{"compound": "amorphous InGaZnO4 of low density (5.53 g/cm³)", "system": "O atom (bonded to 1 Ga and 2 Zn; 3.41 Å from the defect) at interstitial H (charge +1; as a hydroxyl; nearest metals Zn at 2.5 Å, Ga at 2.7 Å, In at 2.8 Å, Zn at 2.9 Å and Zn at 3.0 Å)", "method": "LAK on r2SCAN geometries", "remark": "such values missed their lab check; a learned potential made the glass; the sign means little, as η is near 1", "¹⁷O quadrupole coupling C_Q (eQV_zz/h) [MHz]": 4.71}
{"compound": "amorphous In-Ga-Zn oxide (In:Ga:Zn = 1:1:2)", "system": "O atom (bonded to 1 In and 3 Zn at 1.94 to 2.22 Å), defect-free, quenched sample 2", "method": "DFT (r2SCAN)", "remark": "such values missed their lab check; a learned potential made the glass", "¹⁷O quadrupole coupling C_Q (eQV_zz/h) [MHz]": 2.16, "quadrupole asymmetry parameter η": 0.80}
{"compound": "amorphous InZnO_x (In/Zn = 1/2)", "system": "O atom (bonded to 1 In and 3 Zn at 1.94 to 2.14 Å) (the lower in coupling of 2 such), quenched, defect-free, sample ID 2", "method": "HSE06 on r2SCAN geometries", "remark": "such values missed their lab check; a learned potential made the glass", "¹⁷O quadrupole coupling C_Q (eQV_zz/h) [MHz]": 2.98}
{"compound": "a-Ga₂O₃", "system": "O atom (bonded to 3 Ga; 2.81 Å from the defect) at an O vacancy (charge 0; the missing O was bonded to 3 Ga; nearest metals Ga at 1.6 Å, Ga at 1.6 Å, Ga at 3.0 Å, Ga at 3.1 Å and Ga at 3.8 Å)", "method": "HSE06 on r2SCAN geometries", "remark": "such values missed their lab check; a learned potential made the glass", "¹⁷O quadrupole coupling C_Q (eQV_zz/h) [MHz]": 6.14}
{"compound": "amorphous InZnO_x (In/Zn = 1/1)", "system": "O atom (bonded to 3 In and 1 Zn at 1.98 to 2.34 Å), quenched, defect-free, sample ID 4", "method": "LAK on r2SCAN geometries", "remark": "such values missed their lab check; a learned potential made the glass", "¹⁷O quadrupole coupling C_Q (eQV_zz/h) [MHz]": 2.61}
{"compound": "amorphous Ga-Zn oxide (Ga:Zn = 1:1)", "system": "O atom (bonded to 2 Ga and 2 Zn; 2.43 Å from the defect) at interstitial H (charge -1; as a hydroxyl; nearest metals Ga at 2.4 Å, Zn at 2.4 Å, Zn at 2.7 Å, Zn at 3.1 Å and Zn at 3.2 Å)", "method": "HSE06 on r2SCAN geometries", "remark": "such values missed their lab check; a learned potential made the glass; metals trap two of the electrons, and in HSE06 such forms are almost never as stable as charge +1; includes a lasting rearrangement of the glass", "¹⁷O quadrupole coupling C_Q (eQV_zz/h) [MHz]": 1.78}
{"compound": "amorphous phase of In-Ga-Zn-O with 1:3:2 cation stoichiometry", "system": "O atom (bonded to 2 In and 1 Ga; 3.81 Å from the defect) at an O vacancy (charge 0; the missing O was bonded to 3 In and 1 Ga; nearest metals Ga at 1.7 Å, In at 2.2 Å, In at 2.5 Å, In at 2.6 Å and Zn at 3.1 Å)", "method": "LAK on r2SCAN geometries", "remark": "such values missed their lab check; a learned potential made the glass", "¹⁷O quadrupole coupling C_Q (eQV_zz/h) [MHz]": 4.26}
{"compound": "amorphous phase of In-Ga-Zn-O with 1:3:6 cation stoichiometry", "system": "O atom (bonded to 3 Ga and 1 Zn; 3.14 Å from the defect) at an O vacancy holding one H (charge +1; as H on metal; the missing O was bonded to 1 Ga and 3 Zn; nearest metals Zn at 1.8 Å, Zn at 1.9 Å, Zn at 2.3 Å, Ga at 2.8 Å and Zn at 3.3 Å)", "method": "DFT (r2SCAN)", "remark": "such values missed their lab check; a learned potential made the glass", "¹⁷O quadrupole coupling C_Q (eQV_zz/h) [MHz]": 1.61, "quadrupole asymmetry parameter η": 0.20}
{"compound": "amorphous In-Ga-Zn oxide (In:Ga:Zn = 10:1:1)", "system": "O atom (bonded to 3 In and 1 Zn; 3.14 Å from the defect) at interstitial H (charge +1; as a hydroxyl; nearest metals In at 2.5 Å, In at 2.6 Å, Zn at 2.8 Å, In at 3.1 Å and Ga at 3.3 Å)", "method": "HSE06 on r2SCAN geometries", "remark": "such values missed their lab check; a learned potential made the glass", "¹⁷O quadrupole coupling C_Q (eQV_zz/h) [MHz]": 2.75}
{"compound": "amorphous InGaO_x (In/Ga = 2/1)", "system": "O atom (bonded to 1 In and 2 Ga; to 2 In and 2 Ga without the defect; 3.50 Å from the defect) at interstitial H (charge +1; as a hydroxyl; nearest metals Ga at 2.4 Å, In at 2.4 Å, Ga at 2.6 Å, Ga at 2.6 Å and In at 2.8 Å)", "method": "HSE06 on r2SCAN geometries", "remark": "such values missed their lab check; a learned potential made the glass; includes a lasting rearrangement of the glass", "¹⁷O quadrupole coupling C_Q (eQV_zz/h) [MHz]": -3.38}
{"compound": "a-In₂O₃", "system": "O atom (bonded to 3 In at 2.12 to 2.26 Å), quenched, defect-free, sample ID 3", "method": "r2SCAN with semicore states", "remark": "such values missed their lab check; a learned potential made the glass; the sign means little, as η is near 1", "¹⁷O quadrupole coupling C_Q (eQV_zz/h) [MHz]": 1.70}
{"compound": "amorphous phase of In-Ga-Zn-O with 5:1:3 cation stoichiometry", "system": "O atom (bonded to 2 In and 1 Ga at 2.00 to 2.09 Å), quenched, defect-free, sample ID 4", "method": "HSE06 on r2SCAN geometries", "remark": "such values missed their lab check; a learned potential made the glass", "¹⁷O quadrupole coupling C_Q (eQV_zz/h) [MHz]": 3.28}